First-principles data

the gas-phase adduct of NbCl5 with PH3 preceding protonolysis to Nb(PH2)Cl4 and HCl (spin-zero state) was studied in PW6B95-D3(BJ)//ωB97X-D3(BJ) (remark: not checked against measurements), where its ΔH_298 with respect to the isolated reactants equals -58.2 kJ/mol.
the product complex of the gas-phase ligand exchange Ir(acac)(cod) + TiCl4 → Ir(cod)Cl + Ti(acac)Cl3 (singlet; acac: acetylacetonate, cod: 1,5-cyclooctadiene) was studied in r2SCAN-D4//ωB97X-D3(BJ) (remark: not checked against measurements), where its ΔH_298 with respect to the isolated reactants equals -106.1 kJ/mol.
the reactant complex of the gas-phase abstraction Ru(MeCp)2 + OH → Ru(cyclo[C(CH2)CHCHCHCH])(MeCp) + H2O (doublet spin state) was studied in PBE0-D3(BJ)//ωB97X-D3(BJ) (remark: not checked against measurements), where its ΔH_298 with respect to the isolated reactants equals -20.2 kJ/mol.
Within PBE0-D3(BJ)//ωB97X-D3(BJ), the reactant complex of the gas-phase ligand exchange Sb(N(CH3)2)3 + SiH2Cl2 → Sb(N(CH3)2)2Cl + SiH2ClN(CH3)2 (singlet) (remark: not checked against measurements) is found to have a ΔH_298 with respect to the isolated reactants of -34.5 kJ/mol.
the gas-phase adduct of MoO(CH3O)3Cl with CH3OH preceding protonolysis to MoO(CH3O)4 and HCl (spin-zero state) was studied in r2SCAN-D4//ωB97X-D3(BJ) (remark: not checked against measurements), where its ΔH_298 with respect to the isolated reactants equals -50.7 kJ/mol.
the product complex for the gas-phase ligand-exchange reaction MoO2Cl2 + In(CH3)3 → MoO2(CH3)Cl + In(CH3)2Cl (spin-zero state) was studied in r2SCAN-D4//ωB97X-D3(BJ) (remark: not checked against measurements), where its ΔH_298 with respect to the isolated reactants equals -111.9 kJ/mol.
Within ωB97M-V//ωB97X-D3(BJ), the product complex of the gas-phase abstraction W(CH3)6 + NH2 → W(CH2)(CH3)5 + NH3 (doublet) (remark: not checked against measurements) is found to have a ΔH_298 with respect to the isolated reactants of -85.9 kJ/mol.
the gas-phase adduct of Ti(OH)3Br with H2O preceding protonolysis to Ti(OH)4 and HBr (spin-zero state) was studied in r2SCAN-D4//ωB97X-D3(BJ) (remark: not checked against measurements), where its ΔH_298 with respect to the isolated reactants equals -40.4 kJ/mol.
a reaction intermediate of IrCl(CO)3 + AlI3 → IrI(CO)3 + AlClI2 (ligand exchange, gas phase) (off-path singlet with both the original and the newly formed bonds) was studied in r2SCAN-D4//ωB97X-D3(BJ) (remark: not checked against measurements), where its ΔH_298 with respect to the isolated reactants equals -98.4 kJ/mol.
Within ωB97M-V//ωB97X-D3(BJ), the product complex of the gas-phase abstraction Ni(Me-amd)2 + OH → Ni(CH3NC(CH3)NCH2)(Me-amd) + H2O (doublet; Me-amd: N,N'-dimethylacetamidinate) (remark: not checked against measurements) is found to have a ΔH_298 with respect to the isolated reactants of -175.0 kJ/mol.
the pre-reactive complex for gas-phase ligand exchange between CoCl2 and SiH2Cl2 to form CoHCl and SiHCl3 (total spin 3/2) was studied in ωB97M-V//ωB97X-D3(BJ) (remark: not checked against measurements), where its ΔH_298 with respect to the isolated reactants equals -37.2 kJ/mol.
Within r2SCAN-D4//ωB97X-D3(BJ), an intermediate of the gas-phase ligand exchange Nb(N(CH3)2)5 + AlH(CH3)2 → NbH(N(CH3)2)4 + Al(N(CH3)2)(CH3)2 (singlet, with both the old and the new bonds) (remark: not checked against measurements) is found to have a ΔH_298 with respect to the isolated reactants of -141.9 kJ/mol.
Within PBE0-D3(BJ)//ωB97X-D3(BJ), the pre-reactive complex for gas-phase ligand exchange between MoH2(O)Cl2 and AlH3 to form MoH3(O)Cl and AlH2Cl (spin-zero state) (remark: not checked against measurements) is found to have a ΔH_298 with respect to the isolated reactants of -115.2 kJ/mol.
the gas-phase adduct of Ru(CH3O)F4 with CH3OH preceding protonolysis to Ru(CH3O)2F3 and HF (total spin 3/2) was studied in r2SCAN-D4//ωB97X-D3(BJ) (remark: not checked against measurements), where its ΔH_298 with respect to the isolated reactants equals -132.1 kJ/mol.
Within r2SCAN-D4//ωB97X-D3(BJ), the entrance-channel complex of the protolysis GaF3(g) + (CH3)3CNH2(g) → Ga((CH3)3CNH)F2(g) + HF(g) (spin-zero state) (remark: not checked against measurements) is found to have a ΔH_298 with respect to the isolated reactants of -184.8 kJ/mol.
Within PBE0-D3(BJ)//ωB97X-D3(BJ), the pre-reaction complex of the gas-phase ligand exchange Ga(C2H5)3 + SiH3N(CH3)2 → Ga(N(CH3)2)(C2H5)2 + SiH3CH2CH3 (spin-zero state) (remark: not checked against measurements) is found to have a ΔH_298 with respect to the isolated reactants of -62.2 kJ/mol.